Calculated properties

With HSE06-D3(BJ)//r2SCAN+rVV10, we obtain for the reaction O-H* + SiMe3(NMe2) + NH3 → O-SiMe3* + HNMe2 + NH3 (first ligand exchange) on α-cristobalite SiO₂(101) with single silanols (one OH per surface Si) at 4.9 per nm² (1.63 nm² supercell) (remark: not checked against measurements) an energy of co-adsorbing both molecules ahead of reaction (negative when bound) of -1.66 eV, a reaction energy with both reactants and products at infinite separation of -1.00 eV, a ΔE_rxn from the separated reactants to the separated products, at the most favourable site found of -1.10 eV, a pre-desorption reaction energy, from separated reactants to adsorbed products of -2.30 eV and a total desorption energy of the two gaseous products of 1.30 eV. With HSE06-D3(BJ)//r2SCAN+rVV10 with a CCSD(T) cluster correction, we obtain for the etch step (*N)SiF3 + HF(g) + H2O(g) → *NH + H2O(g) + SiF4(g) (HF breaking the last Si-N back bond, with H2O as the proton's relay; once the site has reacted with 2 HF) on β-Si₃N₄(0001) with OH and NH coverages of 6.0 and 6.0 nm⁻² (cell area 1.50 nm²) (remark: not checked against measurements; the surface is metastable, as it has a lower form) a simultaneous adsorption energy of both reactant molecules (below zero when bound) of -1.06 eV, an E_rxn (non-interacting products minus non-interacting reactants) of -0.86 eV, an energy change on forming the adsorbed products from the separated reactants of -1.69 eV and a total desorption energy of the two gaseous products of 0.82 eV. Calculations on the etch step (*Si)2(*SiH)Si(OH) + H2O(g) + NH3(g) → (*Si)2Si(OH)2 + *SiH2 + NH3(g) (H2O breaking the Si-Si dimer bond, with NH3 as the proton's relay) on Si(100)-(2×1):H with one H on each dimer atom (1.18 nm² supercell) with ωB97M-V//r2SCAN+rVV10 with a CCSD(T) cluster correction (remark: not checked against measurements) yield a joint adsorption energy of both molecules prior to reaction, with negative values for bound states of -0.84 eV, an energy of the separated products relative to the separated reactants of -1.16 eV, an energy of the adsorbed product state with respect to the separated reactants of -1.69 eV and a desorption energy of the volatile product of 0.54 eV.